{"formula": "alpha-tantalum", "case": "+4.5% shear, axes [110] and [001]", "xc": "r²SCAN", "room-temperature resistivity [μΩ-cm]": 15, "expt.": "unstrained Ta (bcc, Im-3m): resistivity = 12.4 μΩ cm (293 K)"}